Computed values

InAlSe2 (Cm) was studied in r2SCAN+rVV10 shifted to the HSE06 gap, where its long-wavelength index of refraction equals 2.93, its high-frequency dielectric constant ε$_{∞}$ equals 8.57, its index of refraction at 589 nm equals 3.81, its zero-frequency electronic birefringence Δn(0) equals 0.282, its Δn(589 nm) equals 0.941 and its optical absorption edge at 1 μm⁻¹ (direct transitions only) equals 1.95 eV.
Within HSE, K$_{2}$TlGa$_{3}$F$_{12}$ (R$\bar{3}$m, No. 166) is found to have a calculated VBM–CBM gap of 5.8 eV.
Within r²SCAN, MgCu2-type TmPt$_{2}$ is found to have a Tm-site V$_{zz}$ of 0.00 ×10²¹ V/m².
Within r2SCAN shifted to the HSE06 gap, Na4Sn3S8 (C2/c) is found to have a n$_{b}$(589 nm) of 2.35, a refractive index (589 nm, 34° from c) of 2.35 and a n (λ = 589 nm, E at 39° to a) of 2.41.